Calculated properties

an adatom of Ca on free-standing monolayer 2H-WS2 was studied in rev-vdW-DF2 (remark: depends on the cell's size; not checked against measurements), where its binding energy of the free neutral atom to the sheet (positive if bound) equals 1.12 eV.
Within rev-vdW-DF2, arsenic ad-atom on a single freestanding sheet of 2H-phase MoS<sub>2</sub> (remark: the same atoms are lower as another defect; not checked against measurements) is found to have a binding energy of the free neutral atom to the sheet (positive if bound) of 0.65 eV.